First-principles data

When a 2D slab of BiSb₃Te₆ in Cm (number of layers: 1) is calculated with HSE, the conduction band minimum below the vacuum level is 4.13 eV.